DFT results

| Formula | Space group | Case | Functional | Remark | Magnetic moment [μB per atom] | measured |
|---|---|---|---|---|---|---|
| NaCrSe2 | R-3m | (11-20) face, d_slab = 3.7 Å | DFT-PBEsol | - | 0.75 | - |
| Au5Ag | - | slab model of the (110) surface, ~8 Å slab cut parallel to {210} of the cubic parent structure, with Ni occupying the outermost Au sites | DFT (LDA) | - | 0.10 | - |
| HfVSe4 | C2/m | sheet, 2 layers | rev-vdW-DF2 | - | 0.18 | - |
| elemental iron | Fm-3m | (111) face, d_slab = 7.9 Å | DFT-PBEsol | - | 0.65 | - |
| iron monoantimonide | P6_3/mmc | (11-20) face, d_slab = 6.0 Å | DFT-PBE | - | 1.12 | - |
| CeTe3 | Cmcm | - | DFT (LDA) | doubtful | 0.17 | - |
| Heusler MnNi2Sn | Fm-3m | (110) surface, 8.4 Å film | DFT-r2SCAN | - | 1.19 | - |
| MnHgTe2 | R3m | (11-20) face, d_slab = 6.8 Å | DFT-PBE | not the ground state | 1.24 | - |
| Pd | - | (001) film, about 10 Å thick, with Co for the outermost Pd | DFT-PBEsol | - | 1.00 | - |
| L12 Pd3Fe | Pm-3m | - | DFT-PBEsol | - | 1.08 | saturation moment per atom = 1.09 μB (Cu3Au type, 0 K, ordered state) |
| MoFeB | P-62m | - | LDA (VWN) | - | 0.37 | - |
| trirutile iron(III) tellurate | - | (001) face, d_slab = 17.9 Å | DFT-PBE | not the ground state | 0.89 | - |
| MnVO4 | Cmmm | (100) face, d_slab = 9.4 Å | DFT-PBEsol | - | 0.60 | - |
| Fe3Sn | - | (0001) film, about 8 Å thick, with Ga for the outermost Sn | DFT-r2SCAN | - | 1.97 | - |
| CsFe2As2 | I4/mmm | (101) face, d_slab = 7.2 Å | DFT-PBEsol | - | 0.62 | - |
| FeCoNi2 | Pmmm | (110) face, d_slab = 4.0 Å | DFT-r2SCAN | - | 1.58 | - |
| MnC2O6 | P2_1/c | ultrathin sheet, 2 ML | r2SCAN+rVV10 | - | 0.33 | - |
| CrAlO2Cl2 | Pmm2 | - | DFT (LDA) | - | 0.50 | - |
| TiVS4 | P2/m | sheet, 2 layers | LDA (VWN) | - | 0.00 | - |
| FePt4Co2Ni | P-4m2 | - | DFT-PBE | - | 1.05 | - |
| Na2ReI6 | R-3 | - | rev-vdW-DF2 | - | 0.33 | - |
| VSn2S2Se4 | C2/m | ultrathin sheet, 2 ML | PBE+D3(BJ) | doubtful: the cells may differ in a second way, such as a distortion that only some of them made, so their differences needn't come from the stated change | 0.10 | - |
| trirutile cobalt(II) tantalate | - | (001) face, d_slab = 18.0 Å | DFT-r2SCAN | - | 0.33 | - |
| CuMnAs | P4/nmm | - | DFT-PBEsol | not the ground state | 1.02 | - |